Au (space group Fm-3m, No. 225), freestanding 3.1-nm-thick (100)-oriented thin film, thickness of 15 atomic planes by RPBE on rescaled r²SCAN geometries (remark: not checked against measurements) → excess energy with respect to bulk at 0 K 0.048 eV per atom, excess energy per unit nominal surface area at 0 K 0.65 J/m²
AlPt (space group P2<sub>1</sub>3, No. 198), freestanding 0.24-nm-thick (100)-oriented thin film, 2 layers of atoms, each face ending in aluminum and platinum, cut 0.92 Å above the Al/Pt layer beneath by RPBE on rescaled r²SCAN geometries (remark: not checked against measurements) → excess energy with respect to bulk at 0 K 0.813 eV per atom, excess energy per unit nominal surface area at 0 K 1.07 J/m²